First-principles data

compound  case  theory  remark  EB(S 2p3/2) (adsorbate-free surface E_vac = 0, calibrated to one experimental line) [eV]
(001) facet of monoclinic-phase HfO2, fluorinated to 7.6 bridging F per nm²  S atom (bonded to H and C, and to Hf of the surface; donating an H bond to O) of intact adsorbed EtSH, at a coverage of 0.95/nm²  r2SCAN ΔSCF on r2SCAN+rVV10 geometries  its lab check passed, but had no case like this; one of several forms of this termination; the surface is metastable, as it has a lower form  169.14
clean (10-10) surface of wurtzite ZnO  S atom (in C2H5S; bonded to C, and to Zn of the surface; accepting an H bond from O) of reacted EtSH (split into C2H5S (on Zn) and H (on O)), at a coverage of 0.75/nm²  PBEsol ΔSCF on r2SCAN+rVV10 geometries  its lab check passed, but had no case like this; other products may be lower  166.80